Q: What does DFT (r2SCAN) give for Ir interstitial in a-Cu50Zr50 (largest-void insertion with ionic relaxation, mean of the per-site values) (remark: not checked against measurements; a learned potential made the glass; some hops end in hardly any well; other atoms move most in some hops)?
A: The saddle-point energy of the lowest-barrier hop relative to bulk Ir is -0.78 eV.

Task: estimate the hybrid DFT (HSE06) result for polar orthorhombic Hf0.5Zr0.5O2 (space group 29) with cation-site Lu at 6.25% and compensating O vacancies on 1.56% of the O sublattice (fully relaxed Hf15Zr15Lu2O63 supercell, one special quasi-random structure) (remark: not checked against measurements).
Answer: calculated band gap (counting any defect levels) 5.0 eV

Task: estimate the DFT-LDA result for NaCl-type GaN with 4.17% Mg and 4.17% Zr substitution on the cation sublattice (fully relaxed Ga44Mg2Zr2N48 supercell, one special quasi-random structure) (remark: not checked against measurements).
Answer: unit-cell dimension a 4.208 Å

Task: estimate the ωB97M-V//ωB97X-D3(BJ) result for the gas-phase dissociative electron attachment e⁻ + TiCp2Cl2 → TiCpCl2⁻ + Cp (remark: not checked against measurements).
Answer: thermodynamic energy threshold E_thr at 0 K 0.59 eV

Q: What does transition-state theory on HSE06-D3(BJ)//r2SCAN+rVV10 give for the reaction O-H* + Ru(dmbd)(CO)3 → O-Ru(CO)3(dmbd·H)* (Ru(dmbd)(CO)3 = tricarbonyl(2,3-dimethylbutadiene)ruthenium) at a full inhibitor layer of bis(dimethylamino)dimethylsilane (bound by SiMe2(NMe2)2 + H* → SiC4H12N* + C2H7N; 2.1 per nm²) on amorphous SiO2 with 4.1 OH per nm² (1.45 nm² cell, gas at 10 Pa) (remark: not checked against measurements; one patch of a glass that a learned potential made; the slab has a lower form; with estimated vibrations)?
A: The lg(k/s⁻¹) for the reaction starting from the adsorbed state, 250 °C is -16.7.

Task: estimate the optB88-vdW//rev-vdW-DF2 result for AlBr2Cl on Al-terminated γ-TiAl(110) (remark: the same calculation in rev-vdW-DF2 missed its lab check on binding energies).
Answer: harmonic Gibbs free energy of adsorption at 10 Pa and 200 °C -0.74 eV, harmonic Gibbs free energy of adsorption at 10 Pa and 300 °C -0.48 eV and harmonic Gibbs free energy of adsorption at 10 Pa and 400 °C -0.22 eV

Q: What does DFT (r2SCAN) give for an In atom (bonded to 5 O and 1 H; to 5 O without the defect; 2.05 Å from the defect) at interstitial H (charge -1; as H on metal; nearest metals In at 2.0 Å, In at 2.1 Å, In at 2.3 Å, Zn at 2.8 Å and Ga at 3.4 Å) in amorphous mixed oxide of indium, gallium and zinc in the atomic proportions 5:1:3 (remark: such values missed their lab check, which had only other elements; a learned potential made the glass; usually not the lowest form at this charge)?
A: The ¹¹⁵In quadrupolar coupling constant C_Q is -125 MHz and the quadrupolar asymmetry is 0.87.

Q: What does CCSD(T) with measured sublimation enthalpies give for the reaction Ru(tmm)(CO)3(g) + CH3OH(g) → Ru(s) + CH3C(CH2)CH3(g) + HCHO(g) + 3 CO(g) (tmm: trimethylenemethane)?
A: The heat of reaction at 298 K (ΔH) is 1.39 eV.

Task: estimate the HISS result for substitutional F on the O site in amorphous In-Zn-O (In:Zn = 1:2) (n-type limit (EF at the CBM), chemical potentials set by ½F2 and ½O2, original first shell of the O site: Zn at 1.88 Å, In at 2.03 and 2.05 Å) (remark: a learned potential made the glass; not checked against measurements; one site in one model).
Answer: defect formation energy, q = +1 -0.52 eV and defect formation energy, q = -1 -0.17 eV

Task: estimate the DFT (r2SCAN) result for a Zn atom (neighbours O at 1.89, 2.06, 2.07, 2.07 and 2.31 Å; nearest metal In at 2.98 Å; 3.09 Å from the defect) at interstitial H (charge +1; as a hydroxyl; nearest metals Zn at 2.3 Å, In at 2.5 Å, Zn at 2.6 Å, Ga at 2.6 Å and Zn at 2.8 Å) in amorphous InGaZnO4 (a-InGaZnO4) (remark: not checked against measurements; a learned potential made the glass; without the cell's charged background, about 0.2 eV higher per unit of positive charge; with the core hole its sign may differ).
Answer: initial-state ΔBE(Zn 1s) vs. the Zn mean in the defect-free film 0.28 eV and defect-induced initial-state shift in the Zn 1s binding energy of the same atom 0.27 eV

Task: estimate the ωB97M-V//ωB97X-D3(BJ) result for the gas-phase dissociative electron attachment e⁻ + MoMeCl → MoMe⁻ + Cl (remark: not checked against measurements).
Answer: thermodynamic energy threshold E_thr at 0 K 3.52 eV

Task: estimate the r2SCAN ΔSCF on r2SCAN+rVV10 geometries result for an F atom (in C2F3O2; bonded to C; one of 3 alike) of reacted CF3COOH (split into C2F3O2 (on Hf) and H (on O)) on non-crystalline HfO2 carrying 6.7 OH per nm² of surface (at a coverage of 0.84/nm²) (remark: not checked against measurements; one small patch, and a learned potential made the glass; other products may be lower).
Answer: F 1s binding energy minus that of F bonded to C in gaseous CF3COOH -1.41 eV, initial-state F 1s chemical shift referenced to C-bonded F in the free CF3COOH molecule -0.49 eV and F 1s BE shift due to final-state effects, referenced to F bound to C in CF3COOH vapor -0.92 eV